First-principles data

* interstitial C at the coincidence interface of tetragonal MoSi2(110) with TiN(001), most stable interstitial site, one solute atom per 1.06 nm², matched at 6:12 surface cells, rotated by 1.7°, TiN strained by 2.7% and -3.8%: r2SCAN (remark: not checked against measurements; an idealized interface, with no sites tried inside the TiN) segregation energy from the MoSi2 lattice interior, interstitial reference site (negative = stable segregation) -3.67 eV
* interstitial fluorine at the (114)/[1-10] symmetric tilt boundary in MoSi2 (C11b structure), one solute per 0.81 nm² of boundary area: PBEsol (remark: not checked against measurements) minimum segregation energy over all sites, referenced to an interstitial site in bulk MoSi2 (negative = attractive) -3.41 eV
* interstitial N at the coincidence interface of tetragonal MoSi2(110) with bcc Ta(110), one solute per 1.06 nm² of interface, lattice-matched at 3:7 surface cells with a 24.7° twist, mismatch strain of 1.4% and -3.1% taken up by Ta: RPBE (remark: not checked against measurements; an idealized interface, with no sites tried inside the Ta) minimum segregation energy over all sites, referenced to an interstitial site in bulk MoSi2 (negative = attractive) -4.84 eV
* interstitial N at the metastable form of the coincidence interface of tetragonal MoSi2(110) with O-terminated α-quartz SiO2(0001), most stable interstitial site, one solute atom per 1.59 nm², matched at 9:7 surface cells, rotated by 19°, SiO2 strained by 4.4% and 4%: r2SCAN (remark: not checked against measurements; an idealized interface, with no sites tried inside the SiO2; the partner has distorted; the clean interface may be only metastable; may not be fully relaxed; the host has moments that may be an artifact) segregation energy from the MoSi2 lattice interior, interstitial reference site (negative = stable segregation) -4.50 eV